formula, symmetry, functional, remark, r2SCANh band gap [eV]
FeCuPr2O6, "P2_1/c, monoclinic", r²SCANh, 4f levels left out, 1.19